compound, space group, system, theory, density of states within about 0.2 eV of the Fermi level [states/eV per atom]
tetragonal IrRuSc4, I422, at 4 GPa, r²SCAN+SOC, 0.882